DFT results

Hf3 S4 Se2 (#156) was studied in rVV10, where its bulk modulus B equals 38 GPa. Within PET-OMAD-S (machine-learned potential), Al1 Nb1 W2 (#131) is found to have a bulk modulus B of 210 GPa. Within PET-MAD-S 1.6 (machine-learned potential), C4 Hf1 Si1 Ti6 (#187) is found to have a bulk modulus B of 157 GPa. Al1 Ga3 N1 P3 (#25) was studied in DFT-HSE06, where its bulk modulus B equals 104 GPa. Fe1 P2 Rh1 Sr1 (#119) was studied in DFT-HSE06, where its bulk modulus B equals 100 GPa. Within DFT-PBEsol, Al1 O6 V3 (#146) (remark: not the ground state) is found to have a bulk modulus B of 39 GPa. Within DFT-PBEsol, TiMo3 (Fm-3m) is found to have a bulk modulus B of 238 GPa. Within GFN1-xTB (tight binding), Al1 As2 Bi1 Ga3 P1 (#6) is found to have a bulk modulus B of 52 GPa. Within DFT-PBEsol, Ag1 Cu1 Sn1 (#107) is found to have a bulk modulus B of 99 GPa. Ca1 Ge1 Te2 (#6) was studied in MACE-MPA-0 (machine-learned potential), where its bulk modulus B equals 32 GPa. Mo1 P3 Sn1 Ta3 (#38) was studied in PET-OMAD-S (machine-learned potential), where its bulk modulus B equals 177 GPa. Ba1 Ca1 S4 Sr2 (#10) was studied in PET-MAD-S 1.6+D3(BJ) (machine-learned potential), where its bulk modulus B equals 54 GPa. K2 La2 S1 Se3 (#156) was studied in SevenNet-0+D3(BJ) (machine-learned potential), where its bulk modulus B equals 37 GPa. C2 N1 Nb1 Zr2 (#139) was studied in MACE-MPA-0 (machine-learned potential), where its bulk modulus B equals 275 GPa. Rh3 Sr1 Zn2 (#191) was studied in DFT-PBEsol, where its bulk modulus B equals 132 GPa. Cu6MgAl (P-6m2) was studied in PET-OMAD-S (machine-learned potential), where its bulk modulus B equals 119 GPa.